Calculations on bis(ethylcyclopentadienyl)ruthenium adsorbed on a full inhibitor layer of pyrrole (bound by pyrrole → C4H4N* + ½ H2; 3.9 per nm²) on clean TiN(100) surface (1.78 nm² supercell) with r²SCAN+rVV10 (remark: its electronic state is in doubt) yield a smallest separation between an H atom of the molecule and an C atom of an inhibitor of 2.62 Å, a Ru height of the precursor above the pristine layer's top heavy atom of 2.0 Å and an adsorbate net charge from Bader analysis of 0.01 e.